Q: What does PBEsol on HSE06 geometries give for the Va_N-C_N complex in AlN (aluminum nitride) (charge -1, spin 1/2, about Cs symmetry, nucleus: Al with 3 N at 1.90 to 1.95 Å, with the most spin, mean of 2 alike)?
A: The quadrupole coupling eQVzz/h of ²⁷Al is 5.87 MHz and the net spin on the atom (in its Voronoi cell) is 0.160 electrons.

Task: estimate the hybrid DFT (HSE06) result for a vacancy of O next to a vacancy of O in alpha-Al2O3 in R-3c (charge -1, spin 1/2, about Ci symmetry, nucleus: Al with 6 O at 1.84 to 1.98 Å, 5.52 Å from the atom with the most spin, mean of 2 alike).
Answer: quadrupole coupling eQVzz/h of ²⁷Al 2.60 MHz, field-gradient asymmetry η 0.68, net spin on the atom (in its Voronoi cell) 0.003 electrons, net s spin on the atom (in its PAW sphere) 0.002 electrons and net p spin on the atom (in its PAW sphere) 0.001 electrons

Task: estimate the PBEsol on HSE06 geometries result for Al_Si in low quartz (silica) (charge 0, spin 1/2, about C1 symmetry, nucleus: Al with 4 O at 1.69 to 1.83 Å, part of the defect, 1.83 Å from the atom with the most spin) (remark: HSE06, which gave the structure, may spread the hole too far).
Answer: quadrupole coupling eQVzz/h of ²⁷Al 12.2 MHz and net spin on the atom (in its Voronoi cell) -0.009 electrons